First-principles data

transition-state theory on rev-vdW-DF2//r2SCAN+rVV10 predicts that the reaction Ru(chd)(CO)3 → Ru(chd)(CO)2* + CO (Ru(chd)(CO)3 = tricarbonyl(1,3-cyclohexadiene)ruthenium) at a full inhibitor layer of acetic acid (bound by AcOH + NH2* → C2H3O2* + NH3; 4.3 per nm²), less one molecule per cell, on amorphous Si3N4 with 4.3 NH2 and 4.3 NH per nm² (1.16 nm² cell, gas at 10 Pa) (remark: not checked against measurements; its edge-sharing tetrahedra may be unusually reactive; one patch of a glass that a learned potential made; the slab has a lower form; with estimated vibrations) has a Arrhenius activation energy of desorption of the gaseous product (250 °C) of 0.18 eV and a log10 of the rate constant of desorption of the gaseous product in s⁻¹ (250 °C) of 12.3. RPBE on rescaled rev-vdW-DF2 geometries gives a single P-for-Ti substitution 1.0 Å deep in the Si-terminated C49-TiSi2(021) slab (axes a < c < b, P relaxes off the site) (remark: the same calculation in rev-vdW-DF2 missed its lab check on pure metals; the real surface would probably be partly covered by its own adatoms; metastable, as the impurity lies lower away from the site) a substitution energy (P taken from gaseous PH3 minus 3/2 H2, Ti returned to solid Ti) of 2.67 eV. r2SCAN+rVV10//rev-vdW-DF2 gives the Ta(NH2)(HF)F2 adsorbate on an ε-TaN(10-11) slab with N termination (remark: the same calculation in rev-vdW-DF2 missed its lab check; some starts fell apart, so it may be short-lived) a formation energy (against Ta(s), HF(g), NH3(g) and H2(g)) of -5.95 eV. binary-encounter-Bethe (BEB) theory on Hartree-Fock orbitals with an ωB97M-V threshold predicts that gaseous AlF(OH) (name: fluoro(hydroxo)aluminium) (remark: not checked against measurements) has a total electron-impact ionization cross section at 70 eV of 5.20 Å², a total electron-impact ionization cross section at 100 eV of 5.25 Å², a total electron-impact ionization cross section at 200 eV of 4.43 Å², a total electron-impact ionization cross section at 500 eV of 2.75 Å² and a total electron-impact ionization cross section at 1000 eV of 1.71 Å². one-shot HSE06 on r2SCAN+rVV10 orbitals and geometries predicts that an isolated slab with 5 metal-atom layers built from bulk P42/nmc Hf0.5Zr0.5O2 in the (101) orientation (indexed on a 3.6 × 3.6 × 5.2 Å cell, Hf and Zr in alternate planes, with 3 NH3 taken up on each face per 45 Å² cell) (remark: this method missed its lab check; it may have no barrier to the lower form; some molecules are loosely bound and turn easily; sensitive to the arrangement of H; only metastable; the k-mesh can miss a band edge) has an ionisation energy (from the bulk band edge, face with the higher vacuum level) of 6.70 eV and an ionisation energy (from the bulk band edge, face with the lower vacuum level) of 6.34 eV. r2SCAN-D4//ωB97X-D3(BJ) predicts that the gas-phase reaction e + SiF3(OCH2CF3) → OCH2CF3⁺ + SiF3⁻ + e (ion-pair formation, rearranged cation) (remark: not checked against measurements) has a thermochemical threshold energy at 0 K of 10.84 eV. HSE06 on r2SCAN geometries predicts that an O atom (bonded to 2 In and 2 Zn; 2.87 Å from the defect) at an O vacancy holding one H (charge +1; as H on metal; the missing O was bonded to 2 In and 1 Zn; nearest metals In at 2.0 Å, In at 2.1 Å, Zn at 2.2 Å, Zn at 3.1 Å and Ga at 3.2 Å) in amorphous InGaZnO4 of low density (5.24 g/cm³) (remark: such values missed their lab check; a learned potential made the glass) has a quadrupole coupling C_Q of ¹⁷O of -1.76 MHz. r2SCAN + one-dimensional multiphonon theory with HSE06 coupling gives Na on Hf's site in monoclinic HfO2 (space group P21/c) (net spin 1 μB at charge 0 and 0 μB at charge -1, in a metastable form at charge -1) (remark: one vibration describes it poorly; the host also self-traps holes; from an extrapolated curve; near or past the s-wave limit, so it only shows fast capture; such values missed their lab check badly, and real capture can be far faster) a direct multiphonon capture cross-section at 300 K (hole capture at charge -1) of 1.3e-12 cm². RPBE//rev-vdW-DF2 gives cleavage of hydrogen from surface-bound SiH3CH2CHCH2, with SiH2CH2CHCH2 and H both staying adsorbed, on CoSi2(111) terminated by silicon (remark: not checked against measurements) a reaction energy (each species adsorbed separately) of -0.75 eV. HSE06 gives the Si(i)-Sb(Si) complex in Si (elemental silicon) (charge 0, spin 1/2, about Cs symmetry, nucleus: Si with 4 Si at 2.33 to 2.36 Å, 5.25 Å from the atom with the most spin, mean of 2 alike) a net spin on the atom (in its Voronoi cell) of 0.015 electrons, a net s spin on the atom (in its PAW sphere) of 0.002 electrons and a net p spin on the atom (in its PAW sphere) of 0.005 electrons. r2SCAN on r2SCAN+rVV10 geometries gives a Hf atom (in C2H8GaHfO3; bonded to 3 O, and to 2 O of the surface) of the adsorbed product of the step Hf-O-H* + GaMe3 → Hf-O-GaMe2* + CH4 (earlier: HfCl4 binds at O-H and loses Cl as HCl, then H2O replaces the grafted group's Cl with OH, releasing HCl (three times)) on α-cristobalite SiO2(101) with 4.9 single silanols per nm² (coverage 0.61 per nm²) (remark: the product may have lower forms) a Bader charge of Hf (ground state) of 2.60 e, a Bader charge of Hf (with the core hole, counting its charge) of 2.77 e and an adsorbate's gain of Bader electrons with the core hole (which overstates the charge transfer) of 0.32. PBEsol on HSE06 geometries gives the model's 21 Al atoms bonded to four O in the amorphous Al2O3 in a stack of amorphous Al2O3/amorphous In3GaZn2O8 heterostructure (remark: atoms' shifts narrowly missed their lab check; one small model of the interface; the frozen core made Al's shifts 12% off in test molecules) a mean initial-state Al 2p binding-energy shift (relative to the mean line inside the amorphous Al2O3) of -0.14 eV, a lowest initial-state Al 2p binding-energy shift (relative to the mean line inside the amorphous Al2O3) of -0.80 eV and a highest initial-state Al 2p binding-energy shift (relative to the mean line inside the amorphous Al2O3) of 0.62 eV. optB88-vdW//rev-vdW-DF2 predicts that the elementary step HI* → H* + I* on the Si-terminated (011) facet of PtSi (indexed in the cell with b < a < c) (remark: the same calculation in rev-vdW-DF2 missed its lab check; the saddle is mainly another motion than the bond's breaking) has an activation barrier from the adsorbed reactant of 0.01 eV and an energy of the transition state relative to the gas-phase reactant of -0.33 eV. transition-state theory on r2SCAN+rVV10 predicts that the reaction Ru(tmm)(CO)3 → Ru(tmm)(CO)2* + CO* (Ru(tmm)(CO)3 = tricarbonyl(trimethylenemethane)ruthenium) at a full inhibitor layer of butylphosphonic acid (bound by BuPO3H2 → PC4H10O3* + ½ H2; 5.7 per nm²), less one molecule per cell, on bare Ru(0001) surface (1.57 nm² cell, gas at 10 Pa) (remark: not checked against measurements; from a constrained structure, not a true saddle; the final products' energy is unknown; the inhibitors move aside, over an unknown barrier; the reference layer relaxed to a lower form; with estimated vibrations) has a log10 of the net rate per site in s⁻¹, ignoring competing reactions (150 °C) of -34.8, a log10 of the net rate per site in s⁻¹, ignoring competing reactions (250 °C) of -28.4 and a log10 of the net rate per site in s⁻¹, ignoring competing reactions (350 °C) of -24.0. binary-encounter-Bethe (BEB) theory on Hartree-Fock orbitals with an ωB97M-V threshold predicts that gaseous TaCl4(NH2) (name: amidotetrachlorotantalum) (remark: not checked against measurements; Hartree-Fock's electronic state may differ from DFT's) has a total electron-impact ionization cross section at 100 eV of 17.4 Å², a total electron-impact ionization cross section at 200 eV of 13.7 Å², a total electron-impact ionization cross section at 500 eV of 7.99 Å² and a total electron-impact ionization cross section at 1000 eV of 4.83 Å². harmonic transition-state theory on RPBE//rev-vdW-DF2 gives cleavage of hydrogen from surface-bound CH2CC, with CHCC and H both staying adsorbed, on Mo5Si3(110) terminated by silicon a log10 of the forward rate constant in s⁻¹ (200 °C) of 4.6, a log10 of the forward rate constant in s⁻¹ (300 °C) of 6.2, a log10 of the forward rate constant in s⁻¹ (400 °C) of 7.3 and a log10 of the backward rate constant in s⁻¹ (300 °C, per site at unit coverages) of 5.6.